{"compound": "Ag1 Bi3 S6", "space_group": "P-1, #2", "method": "r2SCAN+D3(BJ)", "remark": "doubtful: it includes the strain energy of another functional's geometry", "heat of formation [eV atom⁻¹]": -0.31}